First-principles data

We ran PBEsol on ordered CsSrP$_{0.5}$As$_{0.5}$ (P4mm) (under biaxial strain of -2.25% in the (001) plane, other dimensions fixed) and found that its E(ε) − E(0) is 5.893 meV/atom and its mean in-plane stress (negative in compression) is -1.088 GPa.
When Mn2CoIn (F-43m) (+2.4% biaxial strain in the (001) plane, other dimensions held) is calculated with PET-OMat-S (machine-learned potential), the E(ε) − E(0) is 17.11 meV/atom and the mean in-plane stress (negative in compression) is 7.169 GPa.
When GaAl$_{4}$BP$_{6}$ (Cm) (uniaxially strained by +3% along [010], zero transverse strain) is calculated with MACE-MPA-0 (machine-learned potential), the E(ε) − E(0) is 7.562 meV/atom and the longitudinal stress in uniaxial tension (+) or compression (−) is 4.056 GPa.
We ran PET-OMat-S (machine-learned potential) on YNi$_{4}$Cd (F-43m) (biaxially strained by -0.5% in the (001) plane) and found that its E(ε) − E(0) is 0.448 meV/atom and its mean in-plane stress (negative in compression) is -1.010 GPa.
We ran GFN1-xTB (tight binding) on Ga$_{4}$AlInN$_{6}$ (Cmmm) (+0.8% uniaxial strain parallel to [001]) and found that its E(ε) − E(0) is 0.456 meV/atom and its longitudinal stress in uniaxial tension (+) or compression (−) is 1.476 GPa.
We ran LDA on ordered W$_{0.6}$Mo$_{0.4}$ (Fmmm) (+0.75% uniaxial strain parallel to [001]) (remark: doubtful) and found that its E(ε) − E(0) is 1.062 meV/atom.
We ran PET-OMAD-S (machine-learned potential) on HfTa (Pm-3m) (biaxially strained by -0.75% in the (001) plane) and found that its E(ε) − E(0) is -0.206 meV/atom and its mean in-plane stress (negative in compression) is 0.209 GPa.
We ran PET-MAD-S 1.6 (machine-learned potential) on AuAg$_{8}$ (I4/mmm) (biaxially strained by +1% in the (001) plane) and found that its E(ε) − E(0) is 0.874 meV/atom and its mean in-plane stress (negative in compression) is 0.769 GPa.